Computed values

r²SCAN run on Cs₂PbZn₂Se₄ in C2/m, No. 12 finished: bulk modulus K = 27 GPa
r2SCAN+rVV10 run on Pd₂GaAl₂ in C2/m, No. 12 finished: atomic volume = 15.8 Å3/atom
GGA-PBEsol run on NaCuHgHfSSe₃ in P1, No. 1 (remark: without LO-TO splitting) finished: ω_max(Γ) = 358 cm^-1
GGA-PBEsol run on RbAuSeTe2 in C2/c finished: polycrystalline transverse sound velocity = 0.970 km/s, Debye temperature (elastic) = 101.0 K